Computed values

cubic double perovskite Ba2UZnO6, neutral U_Ba defect, 40-atom cell by DFT (PBEsol) => mean outward shift of the defect site's first shell of neighbours -0.140 Å, largest shift of a host atom 0.752 Å